1. BiS2 (P21), (101) surface, ending in S over Bi, from the bulk band edges: r2SCAN+rVV10 ionization potential (IP) 5.43 eV